Computed values

| crystal | symmetry | case | functional | remark | defect formation energy [eV] |
|---|---|---|---|---|---|
| InGaN2 | R3m | neutral N vacancy (next to 3 Ga and 1 In), 28-atom cell, from the pure elements | GGA-PBEsol | - | 2.52 |
| 2H-SiC | No. 186 | neutral carbon vacancy, 36-atom cell, C-rich | MACE-MPA-0 (machine-learned potential) | - | 3.33 |
| NbMoSSe3 | P3m1 | neutral Mo-on-Se antisite (site 1 of 3), 24-atom cell, from the pure elements | rev-vdW-DF2 | - | 4.40 |
| RhCu3Al8 | No. 5 | neutral copper vacancy (next to 8 Al and 2 Cu), 36-atom cell, from the pure elements | DFT-LDA | doubtful: it includes the strain energy of another functional's geometry | 1.29 |
| ordered Ta0.75Nb0.25C | No. 187 | neutral tantalum on the niobium site, 32-atom cell, from the pure elements | GGA-PBE | - | -0.01 |
| W2Ta3 | Fmmm | neutral W vacancy, 35-atom cell, Ta-rich | r²SCAN | - | 4.09 |
| Zn4SO3 | No. 215 | neutral zinc vacancy, 32-atom cell, from the pure elements | GGA-PBE | - | 4.29 |
| GaAlAs2 | P1 | neutral Ga vacancy (site 2 of 3), 24-atom cell, from the pure elements | revPBE | doubtful: it includes the strain energy of another functional's geometry | 2.46 |
| In2GaAs3 | No. 156 | neutral indium vacancy (site 2 of 2), 24-atom cell, from the pure elements | RPBE | doubtful: it includes the strain energy of another functional's geometry | 2.62 |
| La2NiSi3 | P-6m2 | neutral La interstitial, 24-atom cell, from the pure elements | PET-OMat-S (machine-learned potential) | - | 3.65 |
| Ba2NbTiO6 | No. 123 | neutral oxygen vacancy (next to 1 Nb and 1 Ti), 30-atom cell, from the pure elements | optB88-vdW | doubtful: it includes the strain energy of another functional's geometry | 6.90 |
| ordered Ge0.5Si0.5O2 | No. 9 | neutral silicon on the germanium site (site 1 of 2), 24-atom cell, from the pure elements | GGA-PBE | doubtful | -3.38 |